Calculated properties

rutile TiO2, (101) film at +0.5% biaxial strain, space group P21/c, the ideal rutile cell's axes, single domain at 0 K and fixed strain by DFT-LDA (remark: the same calculation in r2SCAN+rVV10 missed its lab check; undoped rutile TiO2 comes out much too soft) -> average static permittivity ⟨ε$_s$⟩ 299, out-of-plane static κ 333, static κ along the a axis 231, b-axis static k value 239, static permittivity parallel to the c axis 429
monoclinic (P21/c) ZrO2 with Ca on 3.12% of the cation sites and compensating vacancies on 1.56% of the O sites, clamped to the polar phase's (001) plane at -2% biaxial strain, in its own lowest orientation, one quasi-random Zr31CaO63 cell by r²SCAN+rVV10 (remark: not checked against measurements) -> mean static dielectric constant at fixed strain 18.6, out-of-plane static permittivity at fixed strain, long axis along the film normal and twofold axis in plane 16.0, mean high-frequency relative permittivity 4.85, smallest principal value of ε$_r$^S (static) 15.7, ε$_2$^S (static, ε$_1$^S ≤ ε$_2$^S ≤ ε$_3$^S, principal values) 19.6, maximum principal value of the clamped static dielectric tensor (constant strain) 20.5
polar orthorhombic (Pca21) HfO2 with Y on 6.25% of the cation sites and F on 3.12% of the anion sites, stress-free, one quasi-random Hf30Y2O62F2 cell by HSE06 hybrid DFT -> mean static dielectric constant at fixed strain 20.5, clamped static relative permittivity along a (long axis) 18.1, low-frequency dielectric constant along [010], clamped cell 21.9, ε$_c$ at fixed strain (static, polar axis) 21.5
monoclinic (P21/c) HfO2 with Sc on 3.12% of the cation sites and F on 1.56% of the anion sites, stress-free, one quasi-random Hf31ScO63F cell by r2SCAN meta-GGA -> mean static dielectric constant at fixed strain 17.5, smallest principal value of ε$_r$^S (static) 14.5, ε$_2$^S (static, ε$_1$^S ≤ ε$_2$^S ≤ ε$_3$^S, principal values) 18.1, maximum principal value of the clamped static dielectric tensor (constant strain) 19.7
monoclinic (P21/c) Hf0.5Zr0.5O2 with Sn on 6.25% of the cation sites, clamped to the polar phase's (001) plane at 0% biaxial strain, in its own lowest orientation, one quasi-random Hf15Zr15Sn2O64 cell by r2SCAN meta-GGA (remark: not checked against measurements) -> mean static dielectric constant at fixed strain 18.8, out-of-plane static permittivity at fixed strain, long axis along the film normal and twofold axis in plane 15.8, mean high-frequency relative permittivity 4.72, smallest principal value of ε$_r$^S (static) 15.4, ε$_2$^S (static, ε$_1$^S ≤ ε$_2$^S ≤ ε$_3$^S, principal values) 20.3, maximum principal value of the clamped static dielectric tensor (constant strain) 20.7
tetragonal (P42/nmc) HfO$_2$:Ca with Ca at a cation-site fraction of 6.25% and compensating V_O at an O-site fraction of 3.12%, polar-phase (111) in-plane lattice, ε$_∥$ = -2%, this phase in its lowest-energy epitaxial orientation, single quasirandom Hf$_{30}$Ca$_2$O$_{62}$ supercell by DFT (PBEsol) (remark: the same calculation in r2SCAN+rVV10 missed its lab check; the tetragonal cell is distorted, and is tetragonal only on average) -> mean static dielectric constant at fixed strain 23.5, static ε^S$_{33}$ in the film frame, fourfold axis at ~55° to the film normal 25.7, smallest principal value of ε$_r$^S (static) 21.4, ε$_2$^S (static, ε$_1$^S ≤ ε$_2$^S ≤ ε$_3$^S, principal values) 23.0, maximum principal value of the clamped static dielectric tensor (constant strain) 26.0
Ti-doped monoclinic Hf$_{0.5}$Zr$_{0.5}$O$_2$ (P21/c) with 6.25% of cation sites substituted, polar-phase (001) in-plane lattice, ε$_∥$ = +3%, this phase in its lowest-energy epitaxial orientation, single quasirandom Hf$_{15}$Zr$_{15}$Ti$_2$O$_{64}$ supercell by r²SCAN+rVV10 (remark: not checked against measurements) -> mean static dielectric constant at fixed strain 20.2, ε$_{zz}$(0) at fixed strain, z along the film normal, long and twofold axes perpendicular to z 22.8, mean high-frequency relative permittivity 4.82, smallest principal value of ε$_r$^S (static) 16.5, ε$_2$^S (static, ε$_1$^S ≤ ε$_2$^S ≤ ε$_3$^S, principal values) 21.0, maximum principal value of the clamped static dielectric tensor (constant strain) 23.1
tetragonal (P42/nmc) Hf$_{0.5}$Zr$_{0.5}$O$_2$:Y with Y at a cation-site fraction of 6.25% and compensating V_O at an O-site fraction of 1.56%, polar-phase (111) in-plane lattice, ε$_∥$ = -2%, this phase in its lowest-energy epitaxial orientation, single quasirandom Hf$_{15}$Zr$_{15}$Y$_2$O$_{63}$ supercell by DFT-LDA (remark: the same calculation in r2SCAN+rVV10 missed its lab check) -> mean static dielectric constant at fixed strain 34.4, static ε^S$_{33}$ in the film frame, fourfold axis at ~55° to the film normal 40.9, smallest principal value of ε$_r$^S (static) 21.7, ε$_2$^S (static, ε$_1$^S ≤ ε$_2$^S ≤ ε$_3$^S, principal values) 32.8, maximum principal value of the clamped static dielectric tensor (constant strain) 48.7
rutile TiO$_2$ with 1 Ti replaced by In and 1 interstitial hydrogen in a supercell of 8 formula units, lowest-energy ordering found, stress-free lattice, symmetry P1, ideal rutile axes chosen so that a ≤ b, single domain, mechanically clamped response at 0 K by r²SCAN+rVV10 with PBEsol's Born charges and ε∞ (remark: this method missed its lab check; undoped rutile TiO2 comes out much too soft) -> average static permittivity ⟨ε$_s$⟩ 81.2, static κ along the a axis 88.0, b-axis static k value 80.4, static permittivity parallel to the c axis 75.1
Al-W co-doped m-Hf$_{0.5}$Zr$_{0.5}$O$_2$ (P21/c), 6.25 cat% Al and 3.12 cat% W, unstressed, disorder represented by a single Zr$_{15}$Hf$_{14}$Al$_2$WO$_{64}$ quasirandom cell by r2SCAN meta-GGA -> mean static dielectric constant at fixed strain 19.3, smallest principal value of ε$_r$^S (static) 15.9, ε$_2$^S (static, ε$_1$^S ≤ ε$_2$^S ≤ ε$_3$^S, principal values) 20.0, maximum principal value of the clamped static dielectric tensor (constant strain) 22.1
Sc-Ta co-doped m-Hf$_{0.5}$Zr$_{0.5}$O$_2$ (P21/c), 12.5 cat% Sc and 12.5 cat% Ta, unstressed, disorder represented by a single Hf$_{12}$Zr$_{12}$Sc$_4$Ta$_4$O$_{64}$ quasirandom cell by DFT (PBEsol) -> mean static dielectric constant at fixed strain 20.2, smallest principal value of ε$_r$^S (static) 16.4, ε$_2$^S (static, ε$_1$^S ≤ ε$_2$^S ≤ ε$_3$^S, principal values) 21.0, maximum principal value of the clamped static dielectric tensor (constant strain) 23.1
polar orthorhombic HfO$_2$ (space group 29) with cation-site Ca at 3.12% and compensating O vacancies on 1.56% of the O sublattice, (001) film, 0% epitaxial strain, one Hf$_{31}$CaO$_{63}$ SQS supercell by DFT-LDA (remark: not checked against measurements) -> mean static dielectric constant at fixed strain 21.0, out-of-plane static dielectric constant at fixed strain 21.4, mean high-frequency relative permittivity 5.09, clamped static relative permittivity along a (long axis) 18.9, low-frequency dielectric constant along [010], clamped cell 22.7, ε$_c$ at fixed strain (static, polar axis) 21.4